DFT results

Ru(0001)-(2×2) with 0.25 ML of O in hcp sites, surface Ru atom (bonded to 9 Ru, and to Zn of the adsorbate; 1.2 Å below the adsorbate-free surface's top heavy atom) beside reacted ZnEt2 (split into C2H5Zn (on Ru) and C2H5 (on Ru)), coverage 0.57 per nm²; PBEsol ΔSCF on r²SCAN+rVV10 geometries (remark: its lab check passed, but had no case like this; other products may be lower); binding energy of the Ru 3d5/2 photoemission line (zero at the Fermi level, calibrated using one measured line): 279.49 eV; Ru 3d5/2 chemical shift referenced to the substrate's own Ru 3d5/2 line: -0.50 eV
Langmuir–Hinshelwood step Ir(acac)2* + O* → Ir(acac)* + CH3C(O)2CHC(CH3)O* over Ir(100), acac: acetylacetonate; RPBE//rev-vdW-DF2 (remark: the saddle is only one stage's, and another may be higher; the barrier may be too low, as DFT didn't follow the whole path; the barrier may be far too high, as the path may not begin at the reactant's lowest pose; DFT didn't follow the whole path; the saddle is mainly another motion than the bond's breaking); transition-state energy relative to the separately adsorbed reactants: 1.30 eV
amorphous phase of In-Ga-Zn-O with 10:1:1 cation stoichiometry, O atom (bonded to 3 In; 3.37 Å from the defect) at an O vacancy holding one H (charge -1; as H on metal; the missing O was bonded to 2 In and 1 Ga; nearest metals In at 1.6 Å, In at 2.1 Å, Ga at 2.4 Å, Zn at 3.6 Å and In at 3.9 Å); r²SCAN (remark: not checked against measurements; a learned potential made the glass; it may ionize in a larger cell; metals trap two of the electrons, and in HSE06 such forms are almost never as stable as charge +1; without the cell's charged background, about 0.2 eV higher per unit of positive charge; with the core hole its sign may differ); initial-state O 1s core-level binding energy shift relative to the O average in the defect-free film: -0.72 eV; initial-state O 1s core-level binding energy shift relative to the same atom in the defect-free structure: -0.11 eV
amorphous In-Ga-Zn oxide (In:Ga:Zn = 5:1:6), O atom (neighbours In at 2.09 Å (which has 5 O), Zn at 2.09 Å (5 O), In at 2.15 Å (6 O), In at 2.20 Å (6 O)), defect-free, quenched sample 7, 1 eV broadening, energy scale calibrated to ZnO's measured peak; r²SCAN with half a core hole (remark: not checked against measurements; a learned potential made the glass); cross section at the 1st of 4 maxima in the O K-edge NEXAFS spectrum: 0.64 Mb; O K-edge XAS peak cross-section (peak 2 of 4): 0.76 Mb; O K-edge XANES intensity at the top of peak 3 of 4 (as a cross section): 0.98 Mb; oxygen K-edge X-ray absorption cross section at peak 4 of 4: 0.89 Mb
p(2×1)-O/W(110) (0.5 ML, threefold hollow), C atom (in C2H5Zn; bonded to 2 H, C and Zn) of the adsorbed product of the step ZnEt2 → ZnEt* + Et*, coverage 0.88 per nm²; RPBE ΔSCF on r²SCAN+rVV10 geometries (remark: its lab check passed, but had no case like this; the product may have lower forms); binding energy of the C 1s photoemission line (zero at the Fermi level, calibrated using one measured line): 283.28 eV
bulk Ge (Fd-3m) containing Se_Ge defects at a site fraction of 1.56% (6.8×10²⁰ cm⁻³), periodic array of neutral dopants, at the undoped r2SCAN lattice, no spin-orbit coupling, conduction band edge taken at L; LAK on r²SCAN geometries (remark: not checked against measurements; its carriers are neither clearly free nor bound); VBM shift upon doping, with host-core alignment: -0.101 eV; spectral weight P_Km(k) of the valence band edge state: 96 %; projection of the VBM state onto Se: 1.8 %; host-core-aligned shift of the conduction band minimum (CBM) with doping: -0.123 eV; band-unfolding weight of the CBM state: 93 %; Se character of the CBM: 2.0 %
O vacancy in the interfacial region between Al2O3 and the As-terminated GaAs(001) substrate, 4.7 Å into the amorphous Al2O3 from interface 1, the upper As-terminated (001) face of GaAs against Al2O3, at a site bonded to 2 Al, Fermi level at the VBM of GaAs, against O2 molecules; HSE06 (remark: one site in one model; a lower structure may be missing; not checked against measurements); defect formation energy in charge state +2: 6.45 eV
α-quartz SiO2 (space group P3221), B on Si's site next to Zr on Si's site, charge 0, spin 1/2, about C1 symmetry, nucleus: Zr with 5 O at 1.91 to 2.84 Å, part of the defect, 2.06 Å from the atom with the most spin; PBEsol on HSE06 geometries (remark: the isotropic part lacks core polarization); anisotropic component (A∥ − A_iso)/2 of the ⁹¹Zr hyperfine tensor: -5.22 MHz